Simulation summary

Compound & Symmetry & Case & Method & Remark & Result \\
\hline
clean Ru(10$\bar{1}$0) surface after uptake of 4.4 N atoms/nm² & - & removal of one surface atom as Ru(g), cell area 0.92 nm² & rev-vdW-DF2//r²SCAN+rVV10 & not checked against measurements; an upper bound; r2SCAN+rVV10's magnetism here may be an artefact & ΔE$_{rem}$ (minimum over sites found, any ligands supplied by the surface) 8.31 eV \\
amorphous In-Ga oxide (In:Ga = 3:1) & - & 108 O atoms, defect-free, quenched sample 6 & r²SCAN with semicore states & such values missed their lab check; a learned potential made the glass & mean absolute C_Q(¹⁷O) (all sites) 3.43 MHz; mean oxygen-17 quadrupolar coupling magnitude C_Q for the 50 atoms with 3 metal nearest neighbours 4.78 MHz; mean oxygen-17 quadrupolar coupling magnitude C_Q for the 57 atoms with 4 metal nearest neighbours 2.24 MHz \\
amorphous oxide of In and Ga in the atomic ratio 1:2 & - & O atom (bonded to 3 In; 3.63 Å from the defect) at interstitial H (charge -1; as a hydroxyl; nearest metals Ga at 2.5 Å, In at 2.7 Å, Ga at 3.1 Å, In at 3.2 Å and Ga at 3.2 Å) & r2SCAN meta-GGA & not checked against measurements; a learned potential made the glass; the structure isn't a minimum in HSE06; metals trap two of the electrons, and in HSE06 such forms are almost never as stable as charge +1; includes a lasting rearrangement of the glass; without the cell's charged background, about 0.2 eV higher per unit of positive charge; with the core hole its sign may differ & initial-state O 1s core-level binding energy shift relative to the O average in the defect-free film -0.48 eV; initial-state ΔBE(O 1s) vs. the same atom without the defect -0.67 eV \\
hydroxylated α-cristobalite SiO$_2$(101) with 4.9 single silanols per nm² & - & reaction O-Cu(dmap)* + N2H4 → O-Cu(NHNH2)* + Hdmap (co-reactant's ligand exchange; following O-H* + Cu(dmap)2 → O-Cu(dmap)* + Hdmap; the grafted Cu is bonded to one O and one OH of the surface; dmap = 1-dimethylamino-2-propoxo), surface supercell of 1.63 nm² & r²SCAN+rVV10 & the reference surface relaxed to a lower form & Cu-N internuclear distance across the new bond in the optimized product structure 1.80 angstrom \\
gaseous TeCl(NiPr2) & - & name: chloro(diisopropylamido)tellurium & CCSD(T)//ωB97X-D3(BJ) & not checked against measurements & first vertical ionization energy 8.04 eV; adiabatic EA 1.46 eV; VDE (anion) 3.08 eV \\
gas-phase addition W((CH3)3CN)2(N(CH3)2)2 + SiH2Cl2 → W(SiH2ClNC(CH3)3)((CH3)3CN)(N(CH3)2)2Cl & - & - & ωB97M-V//ωB97X-D3(BJ) & not checked against measurements & enthalpy of the singlet transition state relative to the separated reactants at 298 K 21.4 kJ/mol \\
TaC & #225 & free-standing 1.11 nm thick (110) film, 7-layer slab & r2SCAN meta-GGA & this method missed its lab check on elements' work functions & Φ 4.00 eV \\
(111) face of β-PbF$_2$ & - & reaction Pb* + 2 F* + Ga(NMe2)3(g) → Pb vacancy + PbF(NMe2)(g) + GaF(NMe2)2(g) at a top Pb atom (originally bonded to 7 F), cell area 1.35 nm² & rev-vdW-DF2//r²SCAN+rVV10 & r2SCAN+rVV10 missed its lab check on which materials etch; may include a rearrangement of the surface; the vacancy's form may be peculiar to r2SCAN+rVV10 & overall reaction energy per removed atom 3.27 eV \\
single Ge adatom on bare W-terminated WC(0001) & - & - & transition-state theory on RPBE with r²SCAN+rVV10's prefactor & the same calculation in r2SCAN+rVV10 missed its lab check on barriers & single-path hopping rate in the most favourable direction at 25 °C 5.2e+06 s⁻¹; single-path hopping rate in the most favourable direction at 100 °C 7.2e+07 s⁻¹; single-path hopping rate in the most favourable direction at 250 °C 1.4e+09 s⁻¹; single-path hopping rate in the most favourable direction at 400 °C 7.5e+09 s⁻¹ \\
HfO$_2$:Lu (Pca2₁, 6.25% cation-site substitution, 1.56% of O sites vacant for charge balance) & - & film orientation (001), biaxial strain -2%, one Hf$_{30}$Lu$_2$O$_{63}$ SQS, switching path: uniform, via Pbcm, oxygen through the cation planes & DFT (PBEsol) & not checked against measurements & ΔE$_{sw}$ (switching barrier) 146.4 meV per formula unit; energy difference between the reversed and initial states at fixed dopant positions 2.0 meV per formula unit; ferroelectric polarization P$_s$ along c, half of the total reversal 2P_s 66.5 μC/cm² \\
bare β-Si3N4(0001) & - & Si atom (bonded to H and 3 Cl, and to N of the surface) of intact adsorbed SiHCl3, coverage 0.67 per nm² & PBEsol ΔSCF on r²SCAN+rVV10 geometries & not checked against measurements; the surface is metastable, as it has a lower form; at best metastable, as a reacted form is lower; less sure, as electrons probably drifted into a level that the hole pulls down & Si 2p3/2 core-level binding energy shift ΔE$_B$ referenced to Si coordinated by H and 3 Cl in the free SiHCl$_3$ molecule -0.23 eV \\
alpha-Al$_2$O$_3$ & - & Al-site Zr neighboring Al-site Zr, charge -1, spin 1/2, about Ci symmetry, nucleus: Al with 6 O at 1.83 to 2.11 Å, 2.77 Å from the atom with the most spin, mean of 2 alike & DD-PBE0 on HSE06 geometries & - & ²⁷Al quadrupolar coupling constant -8.17 MHz; atomic spin population (Voronoi partitioning) 0.002 electrons \\
monoclinic HfO$_2$ & - & Hf-site Tc, charge +1, spin 1, about C1 symmetry, nucleus: Tc with 7 O at 1.93 to 2.15 Å, part of the defect and with the most spin & r²SCAN on HSE06 geometries & - & atomic spin population (Voronoi partitioning) 1.559 electrons \\
reaction Ti(N(CH3)2)2Cl2* → Ti(N(CH3)2)Cl2* + N(CH3)2* on Si-terminated C54-TiSi2(111) precovered with 7.3 CH3 per nm² & - & A = 1.36 nm² & harmonic transition-state theory on r²SCAN+rVV10//rev-vdW-DF2 & the same calculation in rev-vdW-DF2 missed its lab check on clean surfaces' barriers; the layer has a lower arrangement that the search missed; the surface itself rearranges; counts from the reactant's rearranged layer; the top may be too high, as its layer is in a higher form than the reactant's; may include a further rebuilding of the surface; a lower path, on which other bonds change too, may exist; may be too fast, as any rise to the separated fragments isn't counted & log10 of the reactive sticking probability at 300 °C, assuming no blocking by the layer -34.5 \\
ordered Mg$_{0.5}$Zn$_{0.5}$O & #26 & Mg-site Ce, ordered alloy & r²SCAN with HSE06 band edges & an unsure finite-size correction; such peaks were too low in GaN; not checked against measurements & emission peak energy for radiative hole capture in charge state +1 1.33 eV \\
initially bare W(110), after adsorbing 7.1 I per nm² & - & 0.85 nm² cell & r²SCAN+rVV10 & - & broken backbonds per supercell 0 \\